Crystal & Symmetry & System & Functional & a-axis lattice constant [Å] & b-axis lattice constant [Å] & Lattice parameter c [Å] & Volumetric mass density [g cm⁻³] & Mean nearest-neighbour distance [Å] & Distance from indium to the closest atom in its first coordination shell [Å] \\
\hline
In5GaAs6 & Cm & +3.6% biaxial strain in the (001) plane & r2SCAN & 22.50 & 4.425 & 7.300 & 5.222 & 2.605 & 2.629 \\